DFT results

| Compound | System | Theory | Remark | Result |
|---|---|---|---|---|
| (111) face of silicon with one chlorine atom bonded to each outermost atom | recoil ejection of SiCl from the surface, kick 50° from the outward normal at a random open azimuth to the group SiCl as a whole, which has 3 Si-Si bonds to the surface and whose Si lies 2.06 Å below the highest atom, 1.15 nm² cell at 0 K, one trajectory after a recoil of 8.811 eV | r2SCAN molecular dynamics | - | maximum slab-atom displacement d_max as the SiCl clears the surface 0.62 Å |
| initially bare Cu(111), then modified (added Br: 1.5 per nm²) | recoil ejection of CuBr from the surface, kick along the outward normal to the group CuBr as a whole with ligands that it shared with its neighbours, which has 9 Cu-Cu and 2 Br-Cu bonds to the surface and whose Cu lies 2.02 Å below the highest atom, 0.66 nm² cell at 0 K, one trajectory after a recoil of 5.29 eV | r2SCAN molecular dynamics | - | maximum slab-atom displacement d_max as the CuBr clears the surface 0.19 Å |
| initially bare monoclinic HfO2(-111), then modified (O replaced by 2 F: 5.3 per nm²) | recoil ejection of HfF from the surface, kick along the outward normal to the group HfF as a whole, which has 3 Hf-O and 4 Hf-F bonds to the surface and whose Hf lies 1.86 Å below the highest atom, 1.31 nm² cell at 0 K, one trajectory after a recoil of 20.54 eV | r2SCAN molecular dynamics | may be off, as the trajectory didn't conserve energy well | maximum slab-atom displacement d_max as the HfF₃O clears the surface 1.53 Å |
| Si0.5Ge0.5(100)-(2×1), with one H on each dimer atom, then modified (added HCl: 0.8 per nm²) | recoil ejection of GeH2 from the surface, kick along the outward normal to the group GeH2 as a whole, which has 1 Ge-Si and 1 Ge-Ge bonds to the surface and whose Ge lies 1.76 Å below the highest atom, 1.22 nm² cell at 0 K, one trajectory after a recoil of 5.417 eV | r2SCAN molecular dynamics | - | maximum slab-atom displacement d_max as the GeH₂ clears the surface 0.55 Å |